DFT results

V3Co6Zn2Ga (Immm)
functional: PBEsol
energy of mixing ΔE_mix (reference states: VCo2Ga and VCo2Zn, both in space group Fm-3m): -0.769 meV atom⁻¹
polycrystalline Poisson's ratio ν (Hill average): 0.340
vL (polycrystal): 6.178 km/s
transverse acoustic velocity vT in polycrystalline form: 3.041 km/s
Debye temperature ΘD from the average sound velocity: 452.8 K